Simulation summary

Calculations on tetragonal ordered Mg1.5Cd1.5Zn2Sn (I4/mmm, no. 139) with r²SCAN (remark: doubtful: the cell and its end members may not have kept one structure) yield an energy of mixing from Mg3Zn2Sn and Cd3Zn2Sn in the P4/mmm structure of -9.383 meV/atom.
Calculations on tetragonal ordered Mg2.5Cd0.5Zn2Sn (I4/mmm, no. 139) with r²SCAN (remark: doubtful: the cell and its end members may not have kept one structure) yield an energy of mixing from Mg3Zn2Sn and Cd3Zn2Sn in the P4/mmm structure of 2.259 meV/atom.
With PBEsol, we obtain for tetragonal ordered Mg0.5Cd2.5Zn2Sn (I4/mmm, no. 139) (remark: doubtful: the cell and its end members may not have kept one structure) an energy of mixing from Mg3Zn2Sn and Cd3Zn2Sn in the P4/mmm structure of -6.206 meV/atom.